DFT results

grain boundary diffusion of Mo along the Σ5 (310)[001] symmetric tilt grain boundary in fcc Rh
functional: RPBE
remark: the same calculation in r2SCAN missed its lab check
Em of the Mo interstitial/interstitialcy along [001]: 0.39 eV
Em of the Mo interstitial/interstitialcy along [1-30]: 0.57 eV